First-principles data

We ran r2SCAN ΔSCF on r2SCAN+rVV10 geometries on a surface Co atom (bonded to H and 9 Co, and to C of the adsorbate; level with the adsorbate-free surface's top heavy atom; one of 2 alike) beside intact adsorbed MgCp2 on bare Co(0001) (coverage 1.19 per nm²) (remark: its lab check passed, but had no case like this; partly dissociated, with a bond stretched by over 18%; at best metastable, as a reacted form is lower; about the mean of a spin-split line) and found that its E<sub>B</sub>(Co 2p3/2) − E<sub>B</sub>(substrate Co 2p3/2) is -0.12 eV, its ΔBE_initial(Co 2p3/2) vs. substrate peak is -0.20 eV and its final-state contribution to the Co 2p3/2 core-level shift relative to the substrate peak is 0.08 eV.